{"formula": "actinium dihydride(111) surface", "sg": "Fm-3m", "case": "d_slab = 13.5 Å", "xc": "r2SCAN+rVV10", "calculated band gap [eV]": 0.00}
{"formula": "BiSbSeTe2", "sg": "P2/m", "case": "nanosheet, 1-layer slab", "xc": "DFT-HSE06", "electron affinity χ [eV]": 4.24}
{"formula": "SrCu2Ge2", "sg": "I4/mmm", "case": "(100) surface, 8.4 Å film", "xc": "MACE-MPA-0 (machine-learned potential)", "surface energy σ [J m⁻²]": 0.88}
{"formula": "HgBa2CuO4", "sg": "P4/mmm", "case": "neutral Hg interstitial, 32-atom cell", "xc": "DFT-PBEsol", "largest atomic shift in the host crystal [Å]": 0.183}
{"formula": "B6C3SeS2", "case": "neutral S_B defect (3-fold site) in a sheet, 36-site supercell", "xc": "DFT-PBEsol", "remark": "doubtful: the moment doesn't fit the electron count, so bands are partly filled on this k-mesh", "total magnetic moment per cell [μ_B]": 0.556, "largest on-site spin moment [μ_B]": 0.018}
{"formula": "Cd3SeS2", "sg": "Cmc21", "case": "(110) surface, 12.6 Å film", "xc": "DFT-r2SCAN", "electron affinity χ [eV]": 4.30}
{"formula": "MoCrAl(110) surface", "sg": "I4mm", "case": "d_slab = 8.7 Å", "xc": "DFT-PBE", "remark": "doubtful", "average DOS within approximately ±0.2 eV of the Fermi level [states/eV per atom]": 0.761}
{"formula": "CuPt-ordered In0.5Ga0.5P(11-20) surface", "sg": "R3m", "case": "d_slab = 8.0 Å", "xc": "HSE06@PBE", "calculated band gap [eV]": 1.96, "measured": "bulk In0.5Ga0.5P (CuPt-ordered, R3m): band gap 1.85 eV (298 K, ordered alloy, smallest gap observed)"}